Calculated properties

HSE06 hybrid DFT predicts that Sc2SbS (R-3m, no. 166) has a cell volume per atom of 21.1 Å³ per atom.
GGA-PBEsol gives Cu2PtCo2Mn3 (Fmm2, no. 42) (remark: doubtful) a density of 10.59 g/cm3, a mean nearest-neighbor separation of 2.484 Å, a length of lattice vector a of 7.117 Å, a lattice constant b of 7.183 Å, a lattice parameter c of 7.423 Å and an average Cu-site bond length (12 nearest neighbors) of 2.562 Å.
r²SCAN+D3(BJ)-ATM predicts that C6H9N3S2 (P2_1, no. 4) (-1.2% biaxial strain in the (001) plane) has a strain energy per atom of 0.190 meV/atom and an average in-plane stress (σxx + σyy)/2 (tensile > 0) of -0.157 GPa.
SevenNet-0 (machine-learned potential) gives Ga2ZnLiSc4 (P4/mmm, no. 123) a C44 of 25.37 GPa, a Poisson's ratio (Voigt–Reuss–Hill average) of 0.411, a longitudinal sound velocity vl (polycrystalline) of 4.560 km/s, an aggregate shear-wave velocity VS of 1.772 km/s and a ΘD (elastic) of 223.9 K.
SCAN+rVV10 gives WNbTaHfC4 (Cm, no. 8) an electronic DOS in a window of about ±0.2 eV centered on the Fermi energy of 0.297 states/eV per atom.
HSE06 hybrid DFT predicts that TiNb5Si3 (R3) (remark: doubtful: it includes the strain energy of another functional's geometry) has an E_form of -0.15 eV atom⁻¹.
GGA-PBEsol predicts that Au7Fe (I4/mmm, no. 139) has an E_form of 0.11 eV atom⁻¹.
rVV10 gives BiAs7S12 (Pm, no. 6) (on the lattice of BiAs7Se12) an electron effective mass of 0.37 m_0.